{"compound": "trigonal Ga8Te2SeS5", "space_group": "P3m1", "method": "r2SCAN+D4", "remark": "doubtful: it includes the strain energy of another functional's geometry", "mixing energy relative to Ga4TeSe3 and Ga4TeS3 in the P3m1 structure [meV per atom]": 3.009}